As2C3Ta5 [R-3m] | HSE06 | D(E) averaged from about 0.2 eV below to about 0.2 eV above EF: 0.270 states/eV per atom
S2Se3Te3V4 [Pm] | r2SCAN (remark: doubtful: it includes the strain energy of another functional's geometry) | E_f: -0.72 eV atom⁻¹